DFT results

Q: What does rVV10 give for Sn$_{2}$PtS$_{4}$Se$_{2}$ (C2/m) (-0.5% biaxial strain in the (100) plane)?
A: The minimum optical phonon frequency ω$_{min}$ at the Γ point (imaginary modes negative) is 51.62 1/cm.